First-principles data

r2SCAN+U gives orthorhombic AlV3O6F2 (No. 51) (remark: the magnetic order is undecided) a largest atomic moment of 1.44 μB.

r²SCAN predicts that monoclinic Y3Cu3O8 (No. 4) has a largest atomic moment of 0.52 μB and a magnetisation of 0.00 T.

r2SCAN+U gives monoclinic GeV2O6 (No. 12) a largest atomic moment of 0.77 μB, a magnetisation of 0.00 T and a lead of parallel spins over the best other order of -1 meV per magnetic atom.

r²SCAN gives hexagonal CaTaN2 (No. 194) (remark: the magnetic order is undecided) a largest atomic moment of 0.21 μB, a magnetisation of 0.14 T, a size of the spin polarisation at Fermi level of 33 % and a lead of parallel spins over the best other order of 3 meV per magnetic atom.